Simulation summary

optB88-vdW predicts that Hf2Zr2CuZnGa2 (space group R3m) (4 + 4 superlattice) (remark: doubtful: it includes the strain energy of another functional's geometry) has a formation energy of -0.3 eV per atom.
SOGGA gives Al2 Co2 Nb1 Ru2 Ta1 (space group P-4m2, tetragonal) (1/1 superlattice) a formation energy of -0.5 eV per atom.
TPSS predicts that BaPdAgSb2 (space group P4/nmm) (remark: doubtful: it includes the strain energy of another functional's geometry) has a formation energy of -0.7 eV per atom.
hybrid DFT (HSE06) predicts that S1 Se1 Te2 Zn4 (space group I-4, tetragonal) has a formation energy of -0.7 eV per atom.
DFT (r2SCAN) predicts that C1 Ni1 Rh2 Sc1 (space group P4/mmm, tetragonal) has a formation energy of -0.5 eV per atom.
PET-MAD-S 1.6 (machine-learned potential) predicts that Ba2 Cu2 La2 S3 Se3 (space group P-1, triclinic) (2/2 superlattice) has a formation energy of -1.9 eV per atom.
PET-OMat-S+D3(BJ) (machine-learned potential) predicts that Ba1 C4 Sr1 (space group Cm, monoclinic) (1/1 superlattice) has a formation energy of 0.0 eV per atom.
SevenNet-l3i5 (machine-learned potential) predicts that TiTaCu (space group P4/nmm) has a formation energy of -0.1 eV per atom.
DFT (PBEsol) predicts that Au2 La1 O4 Y1 (space group P-6m2, hexagonal) (2/2 superlattice) has a formation energy of -2.2 eV per atom.
DFT (r2SCAN) predicts that Cs3 Rb3 Se5 Te1 (space group P31m, trigonal) (2/2 superlattice) has a formation energy of -1.1 eV per atom.
DFT-LDA predicts that Ca1 Cs1 Mg1 Rb1 Sb2 (space group Pmm2, orthorhombic) (1/1 superlattice) (remark: doubtful: it includes the strain energy of another functional's geometry) has a formation energy of -0.7 eV per atom.
PET-OMat-S+D3(BJ) (machine-learned potential) predicts that Ag1 Al1 Cu1 Ga1 Se2 Te2 (space group C2, monoclinic) (1/1 superlattice) has a formation energy of -0.3 eV per atom.
rev-vdW-DF2 gives Ge1 S2 Sn1 (space group Pmc2<sub>1</sub>, orthorhombic) (1/1 superlattice) a formation energy of -0.5 eV per atom.
DFT (r2SCAN) gives Ge1 Pt1 Si1 Sn1 Sr1 (space group P4mm, tetragonal) (1/1 superlattice) a formation energy of -0.6 eV per atom.
DFT (r2SCAN) gives In2Cu5Ir5 (space group P2/c) (2 + 2 superlattice) a formation energy of 0.2 eV per atom.
r2SCAN-L predicts that Rh2PtTi4 (space group R-3m) (remark: doubtful: it includes the strain energy of another functional's geometry) has a formation energy of -0.6 eV per atom.